Simulation summary

Within DFT-LDA, TaHfGe<sub>2</sub> [P4/mmm] is found to have an elastic stiffness c13 of 40.27 GPa, an elastic stiffness c33 of 384.4 GPa, an elastic stiffness c44 of 32.14 GPa, a VRH Poisson's ratio of 0.311, a polycrystalline P-wave velocity of 4.569 km s⁻¹ and a S-wave velocity of the polycrystalline material of 2.394 km s⁻¹.
Within DFT (PBEsol), a nanosheet of CoNbTe<sub>2</sub> (both in-plane lattice constants changed by +1%) (remark: without LO-TO splitting) is found to have a highest phonon wavenumber at q = 0 (without LO–TO splitting) of 304 cm-1.